formula & system & functional & remark & result \\
\hline
otherwise hydrogen-covered silicon (110) surface & reaction PH2C(CH3)3(g) → PHC(CH3)3* + H* (dissociative adsorption) at two bonded surface atoms (bare Si and bare Si), 1.25 nm² cell & transition-state theory on HSE06-D3(BJ)//r2SCAN+rVV10 with a CCSD(T) cluster correction & r2SCAN+rVV10 missed its lab check on barriers & log10 of the surface reaction rate constant in s⁻¹, starting from the adsorbed state, at 400 °C 6.6; log10 of the surface reaction rate constant in s⁻¹, starting from the adsorbed state, at 600 °C 8.1; log10 of the surface reaction rate constant in s⁻¹, starting from the adsorbed state, at 800 °C 9.1; log10 of the surface reaction rate constant in s⁻¹, starting from the adsorbed state, at 1000 °C 9.8 \\
clean, fully strained Si$_{0.5}$Ge$_{0.5}$(001)-2×1, lattice-matched in plane to Si (strain −2.0%) & reaction GeH4(g) → GeH3* + H* (dissociative adsorption) at the two atoms of one dimer (bare Ge and bare Ge), 2.36 nm² cell & transition-state theory on HSE06-D3(BJ)//r2SCAN+rVV10 & r2SCAN+rVV10 missed its lab check on barriers; one random arrangement of the alloy & log10 of the surface reaction rate constant in s⁻¹, starting from the adsorbed state, at 800 °C 9.0; log10 of the surface reaction rate constant in s⁻¹, starting from the adsorbed state, at 1000 °C 9.5 \\